Simulation summary

- In2Ru4WTa (space group R-3m), m/n superlattice, m = 1, n = 1: PET-OMat-S (machine-learned potential) volume 16.0 Å^3/atom